Calculated properties

When the (111) surface of Ca8Rh (Fm-3m) (6.4 Å film) is calculated with r2SCAN+SOC, the surface energy is 0.42 J/m2.

When a rhombohedral AuCoS2(10-10) slab (R-3m) (5.7 Å slab) is calculated with GGA-PBEsol, the electron work function is 5.17 eV.

We ran N12-SX on a hexagonal BaCuSb(11-20) slab (P63/mmc) (9.1 Å slab) and found that its computed energy gap is 1.24 eV.

When In substituting for Sc in ScZr4N4 (I4/m) (1 in 4) is calculated with MS-B86bl (remark: doubtful: it includes the strain energy of another functional's geometry), the energy of substitution is 3.96 eV.

When the (100) surface of Pb2SeTe (Pmn21) (11.4 Å film) is calculated with r²SCAN, the E_vac − E_CBM is 3.96 eV.

We ran r²SCAN on a neutral Cs vacancy in Cs2NaVI6 (P-3m1) (30-atom cell) and found that its mean outward relaxation of the nearest neighbours around the defect is 0.033 Å and its maximum displacement of a host atom from its unrelaxed position is 0.061 Å.

When tetragonal PtGaAl4 (I41/amd) is calculated with GGA-PBEsol, the lowest zone-center optical phonon frequency (negative if imaginary) is 107.4 cm⁻¹.

When a rhombohedral BaNi2Si(11-20) slab (R-3m) (12.0 Å slab) is calculated with LDA (remark: doubtful: it includes the strain energy of another functional's geometry), the surface energy is 1.52 J/m2.